According to r2SCAN+rVV10, monoclinic Sc3Bi2Te (131) (C2/m, no. 12) (Sc3Bi2Te termination above Sc3Bi2Te) has a work function of 3.71 eV. According to r2SCAN, triclinic Ag3SbF12 (001) (P-1, no. 2) (F termination above 2 F, from the bulk band edges) has an electron affinity of 8.25 eV. According to r2SCAN, double perovskite LiLa2SbO6 (10-1) (O termination above O, from the bulk band edges) has an ionization potential of 6.39 eV. According to r2SCAN, a neutral Sr vacancy in SrPtSi (P213) (Sr-rich) has a formation energy of 3.39 eV. At the r2SCAN level, monoclinic CuRh(SO4)2 (110) (C2/m, no. 12) (O termination above S and 3 O) shows a work function of 7.79 eV. According to r2SCAN+rVV10, monoclinic Pb2CdO2Br2 (C2/m, no. 12) has a volume of 22.9 Å³ per atom. At the HSE06 level, Li substituting for Zn complexed with Li substituting for Zn (Li_Zn–Li_Zn) in zinc-blende ZnSe shows a transition level above valence band (0/-2) of 0.52 eV and a transition level below conduction band (0/-2) of 1.90 eV. According to HSE06, S on Sb's site in stibnite Sb2S3 (Pnma) (site 4c at 0.03 0.25 0.17) (remark: further charges may be stable) has a transition level above valence band (+1/-1) of 0.63 eV and a transition level below conduction band (+1/-1) of 1.21 eV. At the r2SCAN+rVV10 level, monoclinic Sr6Bi2PN (10-1) (P21/c, no. 14) (Sr termination above Sr and Sr) shows a calculated gap at face of 0.70 eV. According to HSE06, rhombohedral indium monosulfide (R-3m, no. 166) has a calculated layer band gap of 2.68 eV. According to r2SCAN, the (10-11) surface of Mg2PtZn3 (R-3m) (ending in half a plane of Zn over Mg) has a tensile surface stress averaged over directions of 0.7 N/m. At the DD-RSH-CAM level, Cd vacancy in BiCdS2Br (C2/m) (site 2a at 0 0 0) (remark: further charges may be stable) shows a transition level above valence band (+4/+2) of 0.72 eV, a transition level below conduction band (+4/+2) of 2.15 eV, a transition level above valence band (+2/-2) of 1.18 eV and a transition level below conduction band (+2/-2) of 1.68 eV.